[DFT-PBE] B6 H4 Zr5 [R-3m, No. 166]: shear modulus G = 144 GPa, Young's modulus (Y) = 347 GPa
[DFT-r2SCAN] B4 Co4 Y1 [P4₂/nmc, No. 137]: maximum local moment m_max = 0.68 μ_B, saturation magnetization = 0.34 T, modulus of the electron spin polarization P(EF) = 51 %, energy change from FM to the most stable non-FM ordering = 7.7 meV per magnetic atom
[r²SCAN+rVV10] Ca1 I4 Si1 Sr3 [C2/m, No. 12]: ρ_calc = 3.89 g/cm³, energy above the convex hull of competing phases = 51 meV per atom, E_coh per atom = 3.52 eV per atom
[DFT-HSE06] Cl2 Li5 S4 Ta1 [Amm2, No. 38]: mean atomic volume = 20 Å^3/atom
[DFT-r2SCAN] Cu2 Ga1 Se4 Tl1 [Pmn2₁, No. 31]: heat of formation = -0.4 eV per atom
[DFT-r2SCAN] cubic perovskite SrVO₃: ρ_calc = 5.47 g/cm³, energy above the convex hull of competing phases = -15 meV per atom, E_coh per atom = 6.04 eV per atom, N(EF) = 0.27 per eV per atom
[r²SCAN+rVV10] Pt2 Th1 [I4/mmm, No. 139]: heat of formation = -1.3 eV per atom
[DFT-r2SCAN] Mg1 Ni6 [R-3, No. 148]: ρ_calc = 7.93 g/cm³, energy above the convex hull of competing phases = 75 meV per atom, E_coh per atom = 4.23 eV per atom, N(EF) = 0.96 per eV per atom